Compound & Symmetry & Case & Method & Remark & EA [eV] & expt. \\
\hline
CsDyCdTe$_{3}$(021) & Cmcm & top layer a half layer of Dy, then Te, from the bulk band edges & r²SCAN+rVV10 & 4f levels left out & 2.2 & - \\
SrYScTe$_{4}$(001) & P2/m & top layer a half layer of Sr, then 2 Te, from the bulk band edges & HSE06 & - & 1.7 & - \\
DyAgSe$_{2}$(100) & I4$_{1}$md & top layer DyAgSe$_{2}$, then DyAgSe$_{2}$, from the bulk band edges & HSE06 & 4f levels left out & 3.0 & - \\
AgCd$_{2}$GaS$_{4}$(110) & I-42m & top layer S, then 2 Cd, from the bulk band edges & HSE06 & - & 4.5 & - \\
CuB2S4O16(-111) & P-1 & terminated by 2 O, with B beneath, from the bulk band edges & r2SCAN & - & 6.5 & - \\
La$_{6}$Ti$_{3}$S$_{14}$(01-11) & P3 & top layer La, then 2 S, from the bulk band edges & r2SCAN & - & 3.7 & - \\
Cu3NbSeS3 & R3m & (10-11) surface, ending in half a plane of Cu over 2 S, from the bulk band edges & HSE06 & - & 2.7 & - \\
SrGaH$_{5}$(001) & Pnma & top layer Sr, then 2 H, from the bulk band edges & r2SCAN & - & 0.7 & - \\
C$_{8}$H$_{18}$Cu$_{3}$N$_{12}$O$_{6}$S$_{2}$(1-10) & P-1 & top layer H (out of HN), then a half layer of H, N (out of HN) and H, from the bulk band edges & r²SCAN+rVV10 & - & 4.3 & - \\
Ag$_{3}$NbSe$_{2}$S$_{2}$(111) & Cmm2 & top layer AgSe (out of Ag$_{2}$Se), then AgNbSeS, from the bulk band edges & HSE06 & - & 3.0 & - \\
wurtzite GaSb(11-20) & - & top layer GaSb, then GaSb, from the bulk band edges & r²SCAN+rVV10 & - & 4.0 & GaSb (F-43m): electron affinity 4.08 eV \\
Ba$_{3}$Y$_{2}$O$_{6}$(001) & I4/mmm & top layer O, then Ba, from the bulk band edges & r2SCAN & - & 1.3 & - \\
NbP$_{2}$S$_{8}$(101) & P-4n2 & top layer a half layer of S, then P, from the bulk band edges & r2SCAN & - & 4.0 & - \\
Sr$_{2}$PtHfO$_{6}$(010) & P2$_{1}$/c & top layer 2 O, then Sr$_{2}$PtHfO$_{2}$, from the bulk band edges & HSE06 & - & 2.9 & - \\
CO$_{2}$(001) & P4$_{2}$/mnm & top layer CO$_{2}$, then CO$_{2}$, from the bulk band edges & r²SCAN+rVV10 & - & 1.4 & - \\
anti-Ruddlesden–Popper Ca$_{4}$As$_{2}$O(103) & - & top layer a half layer of Ca, then As, from the bulk band edges & HSE06 & - & 0.4 & - \\
Hf$_{3}$GeO$_{8}$(111) & P-43m & top layer 3 O, then O, from the bulk band edges & HSE06 & - & 2.8 & - \\
PbVO3Cl & Pnma & (101) surface, ending in Cl over Pb, Cl, O and Pb, from the bulk band edges & HSE06 & - & 4.9 & - \\
Sr$_{3}$LaP$_{3}$(210) & P2$_{1}$3 & top layer SrLa, then P, from the bulk band edges & r²SCAN+rVV10 & - & 1.8 & - \\
RuGa3 & P42/mnm & (100) surface, ending in half a plane of Ga over RuGa2, from the bulk band edges & r2SCAN & - & 4.2 & - \\
LiPN2 & I-42d & (110) surface, ending in N over LiP, from the bulk band edges & r2SCAN & - & 2.5 & - \\
CdI2-type VI$_{2}$(10-13) & - & top layer I, then I, V and I, from the bulk band edges & r²SCAN+U+rVV10 & - & 3.5 & - \\
K$_{2}$PtBr$_{4}$(100) & P4/mmm & top layer a half layer of K, then 2 Br, from the bulk band edges & HSE06 & - & 2.5 & - \\
Ca$_{2}$CuFeO$_{3}$S(001) & P4/nmm & top layer a half layer of Cu, then S, from the bulk band edges & HSE06 & - & 3.1 & - \\
NiSi$_{64}$(100) & P-43m & top layer 8 Si, then NiSi$_{8}$, from the bulk band edges & HSE06 & - & 4.0 & - \\
TiTa$_{3}$O$_{6}$(11-20) & R-3 & top layer O, then O (out of TaO$_{2}$), TaO (out of TaO$_{2}$) and TaO, from the bulk band edges & HSE06 & - & 4.2 & - \\
RuSbTe(001) & P2$_{1}$ & top layer Sb, then Te, from the bulk band edges & HSE06 & - & 3.9 & - \\
InSbS(100) & C2/m & top layer S, then Sb, from the bulk band edges & r²SCAN+rVV10 & - & 4.0 & - \\
Ca2Ta2O7 & C2/m & (110) surface, ending in O over O and Ca, from the bulk band edges & r2SCAN & - & 2.3 & - \\
Sr$_{2}$Fe$_{2}$OSe$_{2}$F$_{2}$(103) & I4/mmm & top layer Se, then F, from the bulk band edges & r2SCAN & - & 3.2 & - \\
SrP2 & P21/c & (010) surface, ending in half a plane of Sr over P, from the bulk band edges & HSE06 & - & 1.8 & - \\
BaLaAlO$_{4}$(010) & P2$_{1}$2$_{1}$2$_{1}$ & top layer a half layer of La$_{2}$O$_{2}$, then BaO, pattern: 1 of 2 that end so, from the bulk band edges & r2SCAN & - & -0.7 & - \\